gaseous Al(vinyl)2, name: divinylaluminium | binary-encounter-Bethe (BEB) theory on Hartree-Fock orbitals with an ωB97M-V threshold (remark: this method missed its lab check) | total electron-impact ionization cross section at the peak 13.4 Å²
gaseous AlH(NEtMe), name: (ethylmethylamido)hydridoaluminium | binary-encounter-Bethe (BEB) theory on Hartree-Fock orbitals with an ωB97M-V threshold (remark: this method missed its lab check) | total electron-impact ionization cross section at the peak 14.0 Å²
gaseous YMe2(OH), name: hydroxodimethylyttrium | binary-encounter-Bethe (BEB) theory on G0W0 levels//ωB97X-D3(BJ) (remark: not checked against measurements) | total electron-impact ionization cross section at the peak 14.5 Å² | electron energy at the ionization cross section maximum 70 eV
gaseous GeCl3(OPh), name: trichloro(phenoxy)germane | binary-encounter-Bethe (BEB) theory on Hartree-Fock orbitals with an ωB97M-V threshold (remark: this method missed its lab check) | total electron-impact ionization cross section at the peak 24.2 Å²
gaseous Cr(acac), name: (acetylacetonato)chromium | binary-encounter-Bethe (BEB) theory on G0W0 levels//ωB97X-D3(BJ) (remark: not checked against measurements) | total electron-impact ionization cross section at the peak 21.4 Å² | electron energy at the ionization cross section maximum 80 eV
gaseous GaH(NMe3), name: hydrido(trimethylamine)gallium | binary-encounter-Bethe (BEB) theory on Hartree-Fock orbitals with an ωB97M-V threshold (remark: this method missed its lab check) | total electron-impact ionization cross section at the peak 14.4 Å²
gaseous MgCl(NCO), name: chloro(isocyanato)magnesium | binary-encounter-Bethe (BEB) theory on Hartree-Fock orbitals with an ωB97M-V threshold (remark: this method missed its lab check) | total electron-impact ionization cross section at the peak 9.70 Å²
gaseous SiEtF3, name: ethyltrifluorosilane | binary-encounter-Bethe (BEB) theory on Hartree-Fock orbitals with an ωB97M-V threshold (remark: this method missed its lab check) | total electron-impact ionization cross section at the peak 9.79 Å²
gaseous C2HCl3, name: trichloroethylene | binary-encounter-Bethe (BEB) theory on G0W0 levels//ωB97X-D3(BJ) (remark: this method missed its lab check) | total electron-impact ionization cross section at the peak 14.1 Å²
gaseous Mn(O2CH), name: (formato)manganese | binary-encounter-Bethe (BEB) theory on G0W0 levels//ωB97X-D3(BJ) (remark: not checked against measurements) | total electron-impact ionization cross section at the peak 8.90 Å² | electron energy at the ionization cross section maximum 89 eV
gaseous ScCl2(NEt2), name: dichloro(diethylamido)scandium | binary-encounter-Bethe (BEB) theory on G0W0 levels//ωB97X-D3(BJ) (remark: not checked against measurements) | total electron-impact ionization cross section at the peak 24.5 Å² | electron energy at the ionization cross section maximum 72 eV
gaseous RhH(CO), name: carbonylhydridorhodium | binary-encounter-Bethe (BEB) theory on G0W0 levels//ωB97X-D3(BJ) (remark: not checked against measurements) | total electron-impact ionization cross section at the peak 10.8 Å² | electron energy at the ionization cross section maximum 78 eV
gaseous Sb(SiMe3)2, name: bis(trimethylsilyl)antimony | binary-encounter-Bethe (BEB) theory on G0W0 levels//ωB97X-D3(BJ) (remark: this method missed its lab check) | total electron-impact ionization cross section at the peak 32.6 Å²
gaseous Ga(EtCp)Me2, name: (ethylcyclopentadienyl)dimethylgallium | binary-encounter-Bethe (BEB) theory on G0W0 levels//ωB97X-D3(BJ) (remark: this method missed its lab check) | total electron-impact ionization cross section at the peak 28.0 Å²
gaseous YCl2(NHMe), name: dichloro(methylamido)yttrium | binary-encounter-Bethe (BEB) theory on G0W0 levels//ωB97X-D3(BJ) (remark: not checked against measurements) | total electron-impact ionization cross section at the peak 17.3 Å² | electron energy at the ionization cross section maximum 70 eV
gaseous InMe(PH3), name: methyl(phosphine)indium | binary-encounter-Bethe (BEB) theory on Hartree-Fock orbitals with an ωB97M-V threshold (remark: this method missed its lab check) | total electron-impact ionization cross section at the peak 12.8 Å²
gaseous WCl5(NCO), name: pentachloro(isocyanato)tungsten | binary-encounter-Bethe (BEB) theory on G0W0 levels//ωB97X-D3(BJ) (remark: not checked against measurements) | total electron-impact ionization cross section at the peak 26.3 Å² | electron energy at the ionization cross section maximum 72 eV
gaseous GeCl3(acac), name: (acetylacetonato)trichlorogermane | binary-encounter-Bethe (BEB) theory on Hartree-Fock orbitals with an ωB97M-V threshold (remark: this method missed its lab check) | total electron-impact ionization cross section at the peak 24.6 Å²
gaseous Ti(CF3)Cl3, name: trichloro(trifluoromethyl)titanium | binary-encounter-Bethe (BEB) theory on G0W0 levels//ωB97X-D3(BJ) (remark: not checked against measurements) | total electron-impact ionization cross section at the peak 17.7 Å² | electron energy at the ionization cross section maximum 84 eV
gaseous LaCl2(NMe2), name: dichloro(dimethylamido)lanthanum | binary-encounter-Bethe (BEB) theory on G0W0 levels//ωB97X-D3(BJ) (remark: not checked against measurements) | total electron-impact ionization cross section at the peak 21.5 Å² | electron energy at the ionization cross section maximum 68 eV
gaseous BEt2Cl, name: chlorodiethylborane | binary-encounter-Bethe (BEB) theory on Hartree-Fock orbitals with an ωB97M-V threshold (remark: this method missed its lab check) | total electron-impact ionization cross section at the peak 15.8 Å²
gaseous NbF4(OtBu), name: (tert-butoxo)tetrafluoroniobium | binary-encounter-Bethe (BEB) theory on Hartree-Fock orbitals with an ωB97M-V threshold (remark: not checked against measurements) | total electron-impact ionization cross section at the peak 17.5 Å² | electron energy at the ionization cross section maximum 99 eV
gaseous Ga(OiPr), name: isopropoxogallium | binary-encounter-Bethe (BEB) theory on G0W0 levels//ωB97X-D3(BJ) (remark: this method missed its lab check) | total electron-impact ionization cross section at the peak 13.8 Å²
gaseous BiPh, name: phenylbismuth | binary-encounter-Bethe (BEB) theory on G0W0 levels//ωB97X-D3(BJ) (remark: this method missed its lab check) | total electron-impact ionization cross section at the peak 19.5 Å²
gaseous Sn(hmds)(OH), name: (bis(trimethylsilyl)amido)(hydroxo)tin | binary-encounter-Bethe (BEB) theory on G0W0 levels//ωB97X-D3(BJ) (remark: this method missed its lab check) | total electron-impact ionization cross section at the peak 35.1 Å²
gaseous SiH3(SMe), name: (methanethiolato)silane | binary-encounter-Bethe (BEB) theory on Hartree-Fock orbitals with an ωB97M-V threshold (remark: this method missed its lab check) | total electron-impact ionization cross section at the peak 10.9 Å²
gaseous GeBr2I, name: dibromoiodogermyl radical | binary-encounter-Bethe (BEB) theory on G0W0 levels//ωB97X-D3(BJ) (remark: this method missed its lab check) | total electron-impact ionization cross section at the peak 17.7 Å²
gaseous Hf(vinyl)4, name: tetravinylhafnium | binary-encounter-Bethe (BEB) theory on G0W0 levels//ωB97X-D3(BJ) (remark: not checked against measurements) | total electron-impact ionization cross section at the peak 26.9 Å² | electron energy at the ionization cross section maximum 68 eV
gaseous SiH(NMe2)2, name: bis(dimethylamido)hydridosilicon | binary-encounter-Bethe (BEB) theory on G0W0 levels//ωB97X-D3(BJ) (remark: this method missed its lab check) | total electron-impact ionization cross section at the peak 21.3 Å²
gaseous PCl, name: phosphorus monochloride | binary-encounter-Bethe (BEB) theory on Hartree-Fock orbitals with an ωB97M-V threshold (remark: this method missed its lab check) | total electron-impact ionization cross section at the peak 6.87 Å²
gaseous BMe2(OH), name: hydroxydimethylborane | binary-encounter-Bethe (BEB) theory on Hartree-Fock orbitals with an ωB97M-V threshold (remark: this method missed its lab check) | total electron-impact ionization cross section at the peak 9.22 Å²
gaseous Al(CF3)Cl2, name: dichloro(trifluoromethyl)aluminium | binary-encounter-Bethe (BEB) theory on Hartree-Fock orbitals with an ωB97M-V threshold (remark: this method missed its lab check) | total electron-impact ionization cross section at the peak 11.9 Å²